With r²SCAN+D3(BJ), we obtain for trigonal Sn₃Se₄Te₂ in P3̄m1, trigonal (under uniaxial strain of +0.8% in the [112̄0] direction) a mean strain normal to the load axis of -0.265 %.
With r²SCAN, we obtain for RhPt2Sn in P4/mmm (-2.4% uniaxial strain along [110]) a mean strain normal to the load axis of 0.729 %.
With r²SCAN, we obtain for wurtzite magnesium selenide in P6₃mc, hexagonal (under uniaxial strain of +1.5% in the [11̄00] direction) a mean strain normal to the load axis of -0.513 %.
With r²SCAN, we obtain for tetragonal MgNaAgSnS₄ in I4̄, tetragonal (under uniaxial strain of +1.6% in the [001] direction) a mean strain normal to the load axis of -0.657 %.
With r²SCAN, we obtain for Pb3Sn3S2Se4 in P-3m1 (+2.25% uniaxial strain along [1-100]) a mean strain normal to the load axis of -0.675 %.
With r²SCAN+D3(BJ), we obtain for CdI2-type silicon disulfide (under uniaxial strain of +1% in the [112̄0] direction) a mean strain normal to the load axis of -0.182 %.
With r²SCAN, we obtain for rhombohedral Ga₃Al₂AsSb₄ in R3m, rhombohedral (under uniaxial strain of -1.6% in the [0001] direction) a mean strain normal to the load axis of 0.336 %.
With r²SCAN, we obtain for tetragonal Ta₃ZrW₂ in P4/mmm, tetragonal (under uniaxial strain of +3% in the [001] direction) a mean strain normal to the load axis of -0.859 %.
Calculations on trigonal RbGeSbBr₆ in P312, trigonal (under uniaxial strain of +1% in the [0001] direction) with r²SCAN yield a mean strain normal to the load axis of -0.247 %.
Calculations on AgInTe2 in I-42d (+1.5% uniaxial strain along [110]) with HSE yield a mean strain normal to the load axis of -0.485 %.
Calculations on tetragonal K₂HgSiSe₄ in I4̄2m, tetragonal (under uniaxial strain of -1.2% in the [001] direction) with r²SCAN yield a mean strain normal to the load axis of 0.218 %.
With r²SCAN, we obtain for tetragonal CoNi₃Ga₄Ge₄ in I4̄2m, tetragonal (under uniaxial strain of -3.6% in the [110] direction) a mean strain normal to the load axis of 0.983 %.
Calculations on rhombohedral Mg₃Pb₄S₇ in R3̄m, rhombohedral (under uniaxial strain of +2.25% in the [0001] direction) with r²SCAN yield a mean strain normal to the load axis of -0.714 %.
Calculations on hexagonal MnIn in P6/mmm, hexagonal (under uniaxial strain of -1% in the [112̄0] direction) with r²SCAN yield a mean strain normal to the load axis of 0.204 %.
With r²SCAN, we obtain for 2H-silicon carbide (under uniaxial strain of +1% in the [112̄0] direction) a mean strain normal to the load axis of -0.129 %.
Calculations on LiNbO3-type zinc metastannate (under uniaxial strain of +4.5% in the [11̄00] direction) with r²SCAN yield a mean strain normal to the load axis of -1.424 %.